Simulation summary

the InGaO₃ (101̄2)/cubic GaN (110) heterointerface was studied in r²SCAN+rVV10 with HSE06 band edges, where its band offset VBM(InGaO₃) − VBM(GaN) equals -1.39 eV and its band offset CBM(InGaO₃) − CBM(GaN) equals -1.10 eV.

Within r²SCAN+rVV10, a film of FePt (001) on ZnSe (110) is found to have a shortest nearest-neighbor distance across the interface of 2.41 Å and an interfacial dipole of 0.126 eV.

a film of RuO₂ (100) on CaTiO₃ (001) was studied in r²SCAN+rVV10 (remark: this method failed a lab check: work of separation), where its work per unit area to separate the interface into two free surfaces equals 1.84 J/m^2.

the BaMg₂Bi₂ (0001)/MgTiO₃ (0001) heterointerface was studied in r²SCAN+rVV10 with HSE06 band edges, where its band offset VBM(BaMg₂Bi₂) − VBM(MgTiO₃) equals 5.15 eV and its band offset CBM(BaMg₂Bi₂) − CBM(MgTiO₃) equals 0.453 eV.